Simulation summary

Calculations on the band of the rock of NH2 bonded to Si (3 modes per cell) at the reacting site before the step N-H* + SiPh(OMe)3 → N-SiPh(OMe)2* + MeOH on (0001)-oriented β-Si$_3$N$_4$ with 6.0 NH$_2$ and 6.0 NH surface species per nm² (1.5 nm² per periodic cell) with rev-vdW-DF2 (remark: such values missed their lab check in r2SCAN+rVV10) yield an intensity-weighted ⟨ν̃_harm⟩ of 862 cm^-1.
Calculations on the complex formed by a nitrogen atom occupying an oxygen lattice site and an yttrium atom occupying a hafnium lattice site in ferroelectric orthorhombic hafnium oxide (charge 0, at a 3-fold site of O, C1 symmetry, local vibrational mode: the only one) with r²SCAN (remark: its lab check passed, but had no case like this; may lie within the host's longitudinal optical band) yield a ν$_{harm}$ of 815 cm^-1, a harmonic vibrational frequency with the defect's ¹⁴N replaced by ¹⁵N of 800 cm^-1 and a harmonic vibrational frequency with ¹⁸O substituted for ¹⁶O at an O site 1.55 Å from the defect N atom of 804 cm^-1.
Calculations on the band of the O-H stretch of weakly hydrogen-bonded OH bonded to Mo and Si (one mode per cell) at the reacting site after the step O-MoOCl3* + H → O-MoOCl2* + HCl (earlier: MoOCl4 binds at O-H and loses Cl as HCl) on α-cristobalite SiO$_2$(101) with a single-silanol density of 4.9 nm⁻² (1.6 nm² per periodic cell) with rev-vdW-DF2 (remark: such values missed their lab check in r2SCAN+rVV10; the product may have lower forms) yield a ν̃_harm of 3454 cm^-1.
Calculations on the band of the antisymmetric deformation of CH3 bonded to N (mixed with the bend of CH bonded to two C and Hf; 12 modes per cell) at the reacting site after the step HfCp(NMe2)3 → Hf(C5H5)(NMe2)2* + NMe2* on clean silicon (100) surface with p(2×2) dimer buckling (1.2 nm² per periodic cell) with r2SCAN+rVV10 (remark: the product may have lower forms) yield an intensity-weighted ⟨ν̃_harm⟩ of 1473 cm^-1 and a harmonic frequency with H replaced by D of 1061 cm^-1.
Calculations on the band of the antisymmetric Co-C stretch of CH bonded to two C and Co (one mode per cell) at the reacting site after the step CoCp(CO)2 → Co(C5H5)(CO)* + CO* on clean Ru(0001) surface (1.0 nm² per periodic cell) with GGA-PBEsol (remark: such values missed their lab check in r2SCAN+rVV10; the product may have lower forms) yield a ν̃_harm of 373 cm^-1.
Calculations on the complex formed by a beryllium atom occupying a gallium lattice site and a sulfur atom occupying a nitrogen lattice site in wurtzite gallium nitride (space group #186) (charge 0, Cs symmetry, local vibrational mode: the 2nd highest of 5, in a phonon gap) with HSE06 at r2SCAN's lattice (remark: its lab check passed, but had no case like this) yield a ν$_{harm}$ of 461 cm^-1.
Calculations on the complex formed by a nitrogen atom occupying a phosphorus lattice site and a phosphorus monovacancy in zinc blende gallium phosphide (charge +1, C1 symmetry, local vibrational mode: the 2nd highest of 3) with r²SCAN yield a ν$_{harm}$ of 466 cm^-1, a harmonic vibrational frequency (64-site supercell, single k-point) of 463 cm^-1 and a harmonic vibrational frequency with the defect's ¹⁴N replaced by ¹⁵N of 452 cm^-1.
With rev-vdW-DF2, we obtain for the band of the antisymmetric stretch of H bonded to B and Ge (mixed with the symmetric stretch of H bonded to B and Ge; one mode per cell) at the reacting site after the step B2H6(g) → BH3* + BH3(g) (at the two atoms of one dimer (bare Ge and bare Ge)) on H/Ge(001)-(2×1) (fully covered apart from the reacting sites) (2.6 nm² per periodic cell) (remark: the product may have lower forms) a ν̃_harm of 1565 cm^-1.
Calculations on P on Si's site next to interstitial H in 3C-SiC (space group F-43m) (3C polytype, charge 0, C3v symmetry, local vibrational mode: the 3rd highest of 4 found about its light atoms, mostly of atoms other than the defect's H and P, 2-fold degenerate, in a phonon gap) with HSE06 at r2SCAN's lattice (remark: its lab check passed, but had no case like this; the defect has a further local mode, which wasn't calculated) yield a ν$_{harm}$ of 724 cm^-1.
With r²SCAN, we obtain for the complex formed by a germanium atom occupying an yttrium lattice site and a silicon atom occupying an yttrium lattice site in cubic yttrium oxide (space group #206) (charge +2, C1 symmetry, local vibrational mode: the 2nd highest of 4 found about its light atoms) (remark: its lab check passed, but had no case like this) a ν$_{harm}$ of 775 cm^-1 and a harmonic frequency with the defect's ²⁸Si replaced by ³⁰Si of 764 cm^-1.
Calculations on the band of the O-H stretch of hydrogen-bonded OH bonded to two Zn (one mode per cell) at the reacting site before the step O-H* + O-AlMe2* → (O)2AlMe* + CH4 (earlier: AlMe3 monomer binds at O-H and loses Me as CH4) on amorphous InGaZnO$_4$ with 6.9 OH/nm² (1.2 nm² per periodic cell) with GGA-PBEsol (remark: such values missed their lab check in r2SCAN+rVV10; one small patch, and a learned potential made the glass) yield a ν̃_harm of 3307 cm^-1.
Calculations on the complex formed by a carbon atom occupying a sulfur lattice site and a sulfur monovacancy in 2H-molybdenum disulfide (2H polytype, at the measured lattice, charge -1, Cs but nearly C3v symmetry, local vibrational mode: the 3rd highest of 3) with RPBE yield a ν$_{harm}$ of 533 cm^-1.
With r2SCAN+rVV10, we obtain for the band of the symmetric Ir-N stretch of NH2 bonded to two Ir (2 modes per cell) at the reacting site after the step N2H4 → NH2* + NH2* (N2H4 dissociates at its N-N bond) on bare Ir(111) (1.0 nm² cell) (remark: such values missed their lab check in r2SCAN+rVV10; the product may have lower forms) an intensity-weighted ⟨ν̃_harm⟩ of 546 cm^-1 and a harmonic frequency with H replaced by D of 512 cm^-1.
With HSE06 at r2SCAN's lattice, we obtain for Ga on Si's site next to interstitial O in zinc-blende SiGe (space group F-43m) (an ordered alloy, charge -1, Cs symmetry, local vibrational mode: the highest of 3, mainly a stretch of Si-O) a harmonic vibrational frequency (64-site supercell, single k-point) of 1023 cm^-1.
With rev-vdW-DF2, we obtain for the band of the O-H stretch of weakly hydrogen-bonded OH bonded to two Al (the lower in wavenumber of 2 such; one mode per cell) at the reacting site before the step O-H* + O-SiMe2(NMe2)* → (O)2SiMe2* + HNMe2 (earlier: SiMe2(NMe2)2 binds at O-H and loses NMe2 as HNMe2) on hydroxylated α-Al$_2$O$_3$(0001) (15.3 bridging OH/nm²) (1.4 nm² per periodic cell) (remark: such values missed their lab check in r2SCAN+rVV10) a ν̃_harm of 3722 cm^-1.
Calculations on the complex formed by a nitrogen atom occupying a selenium lattice site and a rhenium atom occupying a tungsten lattice site in 2H-tungsten diselenide (space group #194) (2H polytype, at the measured lattice, charge 0, Cs symmetry, local vibrational mode: the 2nd highest of 4) with HSE yield a ν$_{harm}$ of 574 cm^-1.
With r2SCAN+rVV10, we obtain for the band of the bend of SiH bonded to three Mo (the higher in wavenumber of 2 such; one mode per cell) at the reacting site after the step SiH3(NiPr2) → SiH3* + NiPr2* on clean Mo(110) surface (1.1 nm² per periodic cell) (remark: such values missed their lab check in r2SCAN+rVV10; the product may have lower forms) a ν̃_harm of 661 cm^-1 and a harmonic frequency with H replaced by D of 486 cm^-1.
With PBEsol at r2SCAN's lattice, we obtain for the complex formed by a hydrogen interstitial defect and a hydrogen interstitial defect in α-beryllium oxide (charge 0, C3v symmetry, local vibrational mode: the 3rd highest of 3, mainly a rattling of the whole H2 molecule) a ν$_{harm}$ of 1165 cm^-1.
Calculations on N on O's site next to Zn on In's site in bixbyite In2O3 (space group Ia-3) (charge +3, C1 symmetry, local vibrational mode: the 2nd highest of 3, an asymmetric O-N-O stretch) with HSE06 at r2SCAN's lattice (remark: its lab check passed, but had no case like this) yield a ν$_{harm}$ of 1077 cm^-1.
Calculations on the complex formed by a boron atom occupying an aluminum lattice site and a nitrogen monovacancy in wurtzite aluminum nitride (space group #186) (charge +1, Cs symmetry, local vibrational mode: the highest of 2) with PBEsol at r2SCAN's lattice (remark: may lie within the host's longitudinal optical band) yield a ν$_{harm}$ of 966 cm^-1.
Calculations on B on In's site next to interstitial H in zinc-blende InP (space group F-43m) (charge -1, C3v symmetry, local vibrational mode: the highest of 7 found about its light atoms, mainly a stretch of B-H) with RPBE at r2SCAN's lattice (remark: the defect has a further local mode, which wasn't calculated) yield a harmonic vibrational frequency (64-site supercell, single k-point) of 2362 cm^-1.
Calculations on the complex formed by an aluminum atom occupying a lanthanum lattice site and a zirconium atom occupying a lanthanum lattice site in hexagonal lanthanum oxide (charge -1, C1 symmetry, local vibrational mode: the 3rd highest of 4 found about its light atoms, mostly of atoms other than the defect's Al) with r²SCAN (remark: its lab check passed, but had no case like this) yield a ν$_{harm}$ of 660 cm^-1.